Computed values

r²SCAN molecular dynamics predicts that one impact of a neutral 25 eV Ar atom on rearranged form of amorphous Si3N4 with F and NH (incident along the normal, aimed at a point 0.1 Å from the middle of the widest gap between the top atoms, on a line that passes 0.24 Å from H 1.7 Å below the top and 0.37 Å from N 2.5 Å below the top, slab at 0 K, depths below the host's highest atom, negative above it) (remark: the total energy wasn't well conserved; one trajectory, not a mean; a learned potential made the glass) has an E_kin,proj(t = 1.2 fs) of 25.05 eV, an E_kin,proj(t = 7.1 fs) of 24.98 eV, an E_kin,proj(t = 13 fs) of 23.88 eV, an E_kin,proj(t = 19.7 fs) of 17.46 eV, an E_kin,proj(t = 24.3 fs) of 10.84 eV and an E_kin,proj(t = 27.8 fs) of 7.09 eV.
r²SCAN molecular dynamics gives one impact of a neutral 25 eV Ar atom on H-terminated Si(100)-(2×1) (one H per dimer atom) (incident along the normal, on a line that passes 1.92 Å from Si 1.2 Å below the top and 0.14 Å from Si 2.5 Å below the top, slab at 0 K, depths below the host's highest atom, negative above it) (remark: one trajectory, not a mean) an E_kin,proj(t = 40.2 fs) of 5.22 eV, an E_kin,proj(t = 42.1 fs) of 3.12 eV, an E_kin,proj(t = 166.7 fs) of 0.07 eV, an E_kin,proj(t = 292.1 fs) of 0.14 eV, an E_kin,proj(t = 417.5 fs) of 0.03 eV and an E_kin,proj(t = 542.9 fs) of 0.01 eV.
r²SCAN molecular dynamics predicts that one impact of a neutral 5 eV H atom on pristine W(110) (launched straight down at a 0 K slab, toward a spot 0.1 Å from the highest W atom, on a line 0.10 Å from a top W and 1.48 Å from another W 2.1 Å below the top, depths counted down from the highest host atom, negative values lying above it) (remark: one trajectory, not a mean; leaves out the loss to the electrons, which may be larger) has an E_kin,proj(t = 10.5 fs) of 5.96 eV.
r²SCAN molecular dynamics gives one impact of a neutral 25 eV Ar atom on fluorinated (-111)-oriented surface of monoclinic-phase HfO2 with fluorine at 18.3 atoms per square nanometre (incident along the normal, aimed at a point 0.1 Å from the middle of the widest gap between the top atoms, on a line that passes 1.73 Å from F 1.0 Å above the top and 1.85 Å from F 0.3 Å above the top, slab at 0 K, depths below the host's highest atom, negative above it) (remark: one trajectory, not a mean) an E_kin,proj(t = 39 fs) of 8.95 eV, an E_kin,proj(t = 48.8 fs) of 8.39 eV, an E_kin,proj(t = 59.2 fs) of 8.23 eV, an E_kin,proj(t = 69.4 fs) of 8.30 eV, an E_kin,proj(t = 79.7 fs) of 8.27 eV and an E_kin,proj(t = 90 fs) of 8.25 eV.
r²SCAN molecular dynamics predicts that one impact of a neutral 5 eV Ar atom on (0001) surface of graphite (θi = 45° from the normal, impact parameters b1 = 1.42 Å and b2 = 0.43 Å (both top-layer C), Ts = 0 K, depth = 0 at the topmost host atom, negative above) (remark: the total energy wasn't well conserved; one trajectory, not a mean) has an E_kin,proj(t = 1.3 fs) of 5.03 eV, an E_kin,proj(t = 15.6 fs) of 4.86 eV, an E_kin,proj(t = 28.6 fs) of 4.12 eV, an E_kin,proj(t = 44.2 fs) of 2.69 eV, an E_kin,proj(t = 62.4 fs) of 2.26 eV and an E_kin,proj(t = 80.6 fs) of 2.47 eV.
r²SCAN molecular dynamics predicts that one impact of a neutral 5 eV H atom on pristine Cu(111) (launched straight down at a 0 K slab, toward a spot 0.1 Å from the highest Cu atom, on a line 0.10 Å from a top Cu and 1.36 Å from another Cu 2.1 Å below the top, depths counted down from the highest host atom, negative values lying above it) (remark: the total energy wasn't well conserved; one trajectory, not a mean; leaves out the loss to the electrons, which may be larger) has an E_kin,proj(t = 10.3 fs) of 5.87 eV.
r²SCAN molecular dynamics predicts that one impact of a neutral 4 eV Xe atom on pristine Pt(111) (θi = 45° from the normal, impact parameters b1 = 1.09 Å and b2 = 1.00 Å (both top-layer Pt), Ts = 0 K, depth = 0 at the topmost host atom, negative above) (remark: one trajectory, not a mean) has an E_kin,proj(t = 1.3 fs) of 4.05 eV, an E_kin,proj(t = 27.2 fs) of 4.09 eV, an E_kin,proj(t = 53.7 fs) of 4.11 eV, an E_kin,proj(t = 80.2 fs) of 4.02 eV, an E_kin,proj(t = 107.4 fs) of 3.64 eV and an E_kin,proj(t = 136.6 fs) of 2.49 eV.
r²SCAN molecular dynamics predicts that one impact of a neutral 25 eV Ar atom on amorphous SiO2 with free OH at a surface density of 1.4 groups/nm² (incident along the normal, on a line that passes 0.34 Å from O 0.6 Å below the top and 1.46 Å from Si 1.2 Å below the top, slab at 0 K, at the moment of the greatest force on the projectile) (remark: the total energy wasn't well conserved; one trajectory, not a mean; a learned potential made the glass) has a kinetic energy E_kin of the bombarding particle of 10.43 eV.